DFT results

MACE-MPA-0 (machine-learned potential) run on ordered PbS0.5Se0.5 (R-3m, no. 166), +1.5% [1-100]/[0001] shear strain finished: elastic strain energy = 0.678 meV atom⁻¹, shear stress σs = 0.506 GPa
PET-OMat-S (machine-learned potential) run on InGa7P8 (P3m1), +1% biaxial strain in the (0001) plane finished: elastic strain energy = 2.333 meV atom⁻¹, average in-plane stress (σxx + σyy)/2 (tensile > 0) = 1.667 GPa
PET-OMat-S (machine-learned potential) run on ordered Hf0.75Ti0.25N (C2/m, no. 12), biaxial ε∥ = +1.5%, (010) plane finished: elastic strain energy = 7.120 meV atom⁻¹, average in-plane stress (σxx + σyy)/2 (tensile > 0) = 6.684 GPa
PBE+D3(BJ) run on MoSTe (R3m, no. 160), biaxial ε∥ = +2.4%, (0001) plane finished: elastic strain energy = 14.14 meV atom⁻¹, average in-plane stress (σxx + σyy)/2 (tensile > 0) = 4.648 GPa
PBE run on wurtzite copper(I) iodide, +3% strain along [0001], no Poisson relaxation finished: elastic strain energy = 5.200 meV atom⁻¹, uniaxial stress (tension positive) = 2.035 GPa
ADP (force field) run on ZrNb5 (P2/m), +1.5% uniaxial strain along [010], other dimensions held finished: elastic strain energy = 2.162 meV atom⁻¹, uniaxial stress (tension positive) = 2.495 GPa
rev-vdW-DF2 run on Tl2SiF6 (Fm-3m), -1% biaxial strain in the (111) plane finished: elastic strain energy = 0.434 meV atom⁻¹, average in-plane stress (σxx + σyy)/2 (tensile > 0) = -0.381 GPa
MACE-MPA-0 (machine-learned potential) run on Mn5Si3 (P63/mcm), -1% uniaxial strain along [11-20] finished: elastic strain energy = 0.936 meV atom⁻¹, uniaxial stress (tension positive) = -2.613 GPa
PET-OMAD-S (machine-learned potential) run on Ba4PbSn5O15 (P4/mmm, no. 123), biaxial ε∥ = -2%, (001) plane finished: elastic strain energy = 11.62 meV atom⁻¹, average in-plane stress (σxx + σyy)/2 (tensile > 0) = -6.965 GPa
PET-OMat-S+D3(BJ) (machine-learned potential) run on rutile titanium dioxide, biaxial ε∥ = -2%, (001) plane finished: elastic strain energy = 9.429 meV atom⁻¹, average in-plane stress (σxx + σyy)/2 (tensile > 0) = -7.427 GPa
PET-OMAD-S+D3(BJ) (machine-learned potential) run on Cs2PbSnI6 (Pmc2_1, no. 26), biaxial ε∥ = +0.75%, (001) plane finished: elastic strain energy = 0.309 meV atom⁻¹, average in-plane stress (σxx + σyy)/2 (tensile > 0) = 0.167 GPa
PET-OMat-S (machine-learned potential) run on Sr2TiRuO6 (P4/mmm), +1.2% biaxial strain in the (100) plane finished: elastic strain energy = 3.323 meV atom⁻¹, average in-plane stress (σxx + σyy)/2 (tensile > 0) = 3.530 GPa
PBE run on barium yttrium tantalate (Ba2YTaO6) (Fm-3m, no. 225), -1% [110] uniaxial strain finished: elastic strain energy = 0.968 meV atom⁻¹, uniaxial stress (tension positive) = -1.883 GPa
MACE-MPA-0 (machine-learned potential) run on orthorhombic zinc silicon nitride (Pna2_1, no. 33), +1.5% [100] uniaxial strain finished: elastic strain energy = 2.130 meV atom⁻¹, uniaxial stress (tension positive) = 4.297 GPa
PBEsol run on TlAlSe2 (I4/mcm), +0.75% biaxial strain in the (100) plane finished: elastic strain energy = 0.684 meV atom⁻¹, average in-plane stress (σxx + σyy)/2 (tensile > 0) = 0.563 GPa
PET-OMat-S (machine-learned potential) run on Cu2GaInSe4 (I-4, no. 82), biaxial ε∥ = +2.4%, (001) plane finished: elastic strain energy = 5.143 meV atom⁻¹, average in-plane stress (σxx + σyy)/2 (tensile > 0) = 1.418 GPa
SevenNet-l3i5 (machine-learned potential) run on WTi3O8 (C222, no. 21), biaxial ε∥ = +3%, (010) plane finished: elastic strain energy = 16.26 meV atom⁻¹, average in-plane stress (σxx + σyy)/2 (tensile > 0) = 7.250 GPa
PET-OMat-S (machine-learned potential) run on RuCo2NiSi8 (P2/m, no. 10), biaxial ε∥ = +1%, (001) plane finished: elastic strain energy = 2.044 meV atom⁻¹, average in-plane stress (σxx + σyy)/2 (tensile > 0) = 2.470 GPa
PET-OMat-S (machine-learned potential) run on FeCo3PtNi3 (P4mm, no. 99), +2% [001] uniaxial strain finished: elastic strain energy = 2.058 meV atom⁻¹, uniaxial stress (tension positive) = 2.872 GPa
PET-MAD-S 1.6 (machine-learned potential) run on CsCl-type ruthenium monosilicide (Pm-3m, no. 221), -2% [110] uniaxial strain finished: elastic strain energy = 5.003 meV atom⁻¹, uniaxial stress (tension positive) = -6.538 GPa
rigid-ion Morse (force field) run on ZrO2 (P42/nmc), +3.6% biaxial strain in the (001) plane, other dimensions held (remark: doubtful) finished: elastic strain energy = 63.62 meV atom⁻¹, average in-plane stress (σxx + σyy)/2 (tensile > 0) = 23.58 GPa
PBE+D3 run on InGaAl2P4 (R3m, no. 160), biaxial ε∥ = +0.75%, (10-10) plane finished: elastic strain energy = 1.184 meV atom⁻¹, average in-plane stress (σxx + σyy)/2 (tensile > 0) = 1.126 GPa
Stillinger-Weber (force field) run on zinc-blende gallium nitride (F-43m, no. 216), +0.5% [111] uniaxial strain finished: elastic strain energy = 0.276 meV atom⁻¹, uniaxial stress (tension positive) = 1.566 GPa
SevenNet-0 (machine-learned potential) run on LiZnNbO4 (P4122), -0.5% biaxial strain in the (100) plane finished: elastic strain energy = 0.311 meV atom⁻¹, average in-plane stress (σxx + σyy)/2 (tensile > 0) = -0.870 GPa
MACE-MPA-0 (machine-learned potential) run on Fe2Co3PdNi2 (Pmm2, no. 25), +2.4% [001]/[010] shear strain finished: elastic strain energy = 2.479 meV atom⁻¹, shear stress σs = 2.777 GPa
PBE run on Rb2PdTe2 (Immm, no. 71), biaxial ε∥ = +3%, (001) plane finished: elastic strain energy = 10.70 meV atom⁻¹, average in-plane stress (σxx + σyy)/2 (tensile > 0) = 1.473 GPa
MACE-MPA-0 (machine-learned potential) run on Pd2Ni2GeSi3 (Pm, no. 6), biaxial ε∥ = -1%, (001) plane finished: elastic strain energy = 1.758 meV atom⁻¹, average in-plane stress (σxx + σyy)/2 (tensile > 0) = -2.085 GPa
PBE run on Ge5C3 (P-43m, no. 215), +2% [001] uniaxial strain finished: elastic strain energy = 3.092 meV atom⁻¹, uniaxial stress (tension positive) = 3.675 GPa
PET-OMat-S (machine-learned potential) run on TiWZn6 (P4/mmm, no. 123), biaxial ε∥ = +1%, (001) plane finished: elastic strain energy = 1.627 meV atom⁻¹, average in-plane stress (σxx + σyy)/2 (tensile > 0) = 1.761 GPa
PET-OMAD-S (machine-learned potential) run on tetragonal cesium superoxide, biaxial ε∥ = -3.6%, (001) plane finished: elastic strain energy = 12.30 meV atom⁻¹, average in-plane stress (σxx + σyy)/2 (tensile > 0) = -2.769 GPa
PET-OMat-S (machine-learned potential) run on bct tin (I4/mmm, no. 139), under biaxial strain of +2.4% in the (110) plane, other dimensions fixed finished: elastic strain energy = 8.588 meV atom⁻¹, average in-plane stress (σxx + σyy)/2 (tensile > 0) = 2.007 GPa
Tersoff (force field) run on ordered Ge0.25Si0.75 (P-4m2, no. 115), biaxial ε∥ = -1.5%, (001) plane finished: elastic strain energy = 4.328 meV atom⁻¹, average in-plane stress (σxx + σyy)/2 (tensile > 0) = -2.258 GPa